Simulation summary

Formula; Symmetry; System; Theory; Remark; Binding energy Eb between the vacancy and the H interstitial (zero-point vibrations omitted, positive if binding is favourable) [eV]; H–vacancy binding energy (relative to interstitial H, positive for attraction, with r2SCAN ZPE correction) [eV]
NbB2; P6/mmm; H trapped at a vacancy of Nb, H next to 1 B; r2SCAN+rVV10 on rescaled r2SCAN geometries; "not checked against measurements; the real crystal is probably full of vacancies, unlike this ideal one"; 1.09; 1.13